First-principles data

Within LAK on r2SCAN geometries, an O atom (bonded to 2 In and 2 Zn; 3.78 Å from the defect) at an O vacancy holding one H (charge -1; as H on metal; the missing O was bonded to 1 In and 2 Zn; nearest metals In at 1.7 Å, Zn at 1.8 Å, Zn at 1.9 Å, Zn at 2.5 Å and Zn at 3.2 Å) in InGaZnO4 in a low-density amorphous state at 5.24 g/cm³ (remark: such values missed their lab check; a learned potential made the glass; metals trap two of the electrons, and in HSE06 such forms are almost never as stable as charge +1) is found to have a ¹⁷O NMR quadrupolar coupling parameter C_Q of 0.94 MHz.